[ωB97X-D3(BJ)] gaseous AsH(NEtMe)2⁻, doublet, anion of: bis(ethylmethylamino)arsine (remark: the ion is at best metastable): Hirshfeld charge on the As atom = -0.04 e, Hirshfeld charge on the lone H on the central As = -0.06 e, Hirshfeld charge on each ethylmethylamido ligand = -0.45 e, Hirshfeld spin population on the As atom = 0.57, Hirshfeld spin population on the lone H on the central As = 0.01, Hirshfeld spin population on each ethylmethylamido ligand = 0.21